Simulation summary

r²SCAN run on cubic TaHfWMo (F-43m, No. 216) finished: EPC constant λ = 0.725, electron mean free path at 300 K = 4.684 nm